optB88-vdW run on SnPtS4 (P2/m, No. 10) finished: formation energy = -0.67 eV atom⁻¹
DFT (PBEsol) run on AuNiSn (P-62m, No. 189) finished: formation energy = 0.00 eV atom⁻¹
rev-vdW-DF2 run on HfSnSSe3 (Cm, No. 8) finished: formation energy = -0.85 eV atom⁻¹
BLYP run on Ge3Si4C3 (R3m, No. 160) (remark: doubtful: it includes the strain energy of another functional's geometry) finished: formation energy = 0.52 eV atom⁻¹
r2SCAN meta-GGA run on HfTaNb2Ni4Si8 (I4mm, No. 107), magnetic ordering: ferromagnetic (remark: doubtful: it includes the strain energy of another functional's geometry) finished: formation energy = -0.57 eV atom⁻¹
DFT-LDA run on Hg4ZnSe2Te3 (R3m, No. 160) finished: formation energy = -0.14 eV atom⁻¹
rev-vdW-DF2 run on SnZrS3Te (P3m1, No. 156) finished: formation energy = -0.95 eV atom⁻¹
PET-MAD-S 1.6 (machine-learned potential) run on Sb4SeS (P-3m1) (remark: doubtful: it includes the strain energy of another functional's geometry) finished: formation energy = -0.11 eV atom⁻¹
DFT-LDA run on Cu2CoHfSe4 (I-42m, No. 121) (remark: doubtful: it includes the strain energy of another functional's geometry) finished: formation energy = -0.25 eV atom⁻¹
HSE06 hybrid DFT run on HfPdAgAl (P-42m, No. 111) (remark: doubtful: it includes the strain energy of another functional's geometry) finished: formation energy = -0.53 eV atom⁻¹
r2SCAN meta-GGA run on LaSc5SiSe3S2 (Cm, No. 8) finished: formation energy = -1.81 eV atom⁻¹
DFT-LDA run on C6H5FN2 (P-1, No. 2) (remark: doubtful: it includes the strain energy of another functional's geometry) finished: formation energy = -0.25 eV atom⁻¹